According to DFT-HSE06, interstitial-type O defect near the boundary of non-crystalline ZrO$_2$ on non-crystalline SiO$_2$ (0.4 Å into the amorphous ZrO2 from interface 1, bonded to 1 O + 1 Zr at charge +2, bonded to 1 Si + 1 Zr at charge -2) (remark: one site in one model; a metastable level; includes a wider rearrangement of the stack; not converged with the cell's size; this method missed its lab check) has an E$_{CBM}$(a-ZrO$_2$) − ε(-1/-2) of 3.95 eV, a (-1/-2) charge transition level above the VBM of amorphous SiO$_2$ of 1.89 eV and an E$_{CBM}$(a-SiO$_2$) − ε(-1/-2) of 5.58 eV.